Relaxed structures from a DFT study of the gas-phase protolysis Rh(C2H4)2Cp + CH3CH2OH → Rh(CH3CH2O)(C2H4)2 + CpH

They can include metastable forms and fragments. Learned potentials proposed many of the starting structures.

A free molecule (6 C, 13 H, 1 O and 1 Rh atoms, singlet), relaxed in ωB97X-D3(BJ):
21
pbc="F F F"
Rh -0.1 0.186 -0.328
C 0.967 1.304 -1.751
H 1.288 0.595 -2.522
H 0.403 2.17 -2.113
C 1.634 1.36 -0.521
H 2.464 0.676 -0.316
H 1.597 2.263 0.096
C -1.142 1.812 0.539
H -1.502 1.506 1.528
H -0.554 2.736 0.535
C -1.808 1.394 -0.62
H -2.689 0.745 -0.541
H -1.757 1.981 -1.542
C 0.351 -2.623 1.647
H 0.748 -1.801 2.262
H 1.137 -3.387 1.548
H -0.512 -3.074 2.162
C -0.031 -2.114 0.263
H -0.512 -2.906 -0.346
H -0.947 -1.368 0.43
O 0.963 -1.455 -0.409

The products' complex (11 C, 19 H, 1 O and 1 Rh atoms, singlet), relaxed in ωB97X-D3(BJ):
32
pbc="F F F"
Rh -0.563 0.479 0.056
C -1.136 1.257 -1.934
H -1.831 0.566 -2.418
H -0.162 1.391 -2.411
C -1.557 2.153 -0.969
H -0.927 3.007 -0.706
H -2.611 2.203 -0.678
C -2.308 0.145 1.203
H -2.807 1.112 1.331
H -2.051 -0.373 2.131
C -2.441 -0.578 0.018
H -3.072 -0.195 -0.79
H -2.316 -1.661 0.031
C -0.584 -3.02 1.109
H -1.183 -3.896 1.37
C -0.182 -2.053 1.953
H -0.377 -2.02 3.027
C 0.575 -1.015 1.213
H 1.297 -0.358 1.703
C 0.593 -1.388 -0.137
H 1.319 -1.047 -0.876
C -0.082 -2.731 -0.284
H 0.683 -3.475 -0.58
C 3.3 2.296 -0.594
H 4.355 2.116 -0.327
H 3.019 3.303 -0.251
H 3.208 2.273 -1.692
C 2.386 1.249 0.035
H 2.716 0.244 -0.304
H 2.537 1.26 1.137
O 1.06 1.519 -0.305
H -0.859 -2.763 -1.064
